1. monoclinic CaTm3HO2F6 [P21/m]: r2SCAN ρ 6.86 g/cc
2. cubic InTe3 [Im-3m]: r²SCAN+rVV10 bulk modulus B_0 51 GPa
3. triclinic Na3V5O14 [P-1]: HSE06 computed energy gap 3.69 eV
4. monoclinic TiWO4 [P21/c]: r²SCAN+rVV10 rigidity modulus 108 GPa, E 278 GPa
5. CdGeTe2 [Pnma]: r²SCAN+rVV10 with independent particles and HSE06's gap difference in optical absorption threshold between polarizations 0.06 eV, high-frequency dielectric constant ε_∞ in the independent-particle approximation 11.13, maximum theoretical power conversion efficiency (PCE) of a solar absorber layer 500 nm thick 20.7 %, linear absorption coefficient at a wavelength of 589 nm 3.86 per μm
6. RhIrSe3 [P21/c]: r²SCAN+rVV10 formation enthalpy -0.43 eV atom⁻¹
7. monoclinic Li4Al3Ti3Nb5O25 [Cm]: r2SCAN electronic dielectric constant 4.63, min. optical phonon freq. -132 cm-1, max. Gamma-point phonon frequency (incl. LO/TO splitting) 1020 cm-1, highest principal index of refraction 2.17, largest principal Born effective charge of Nb 10.93 e
8. rhombohedral Pd3Se2 [R32]: r2SCAN formation enthalpy -0.31 eV atom⁻¹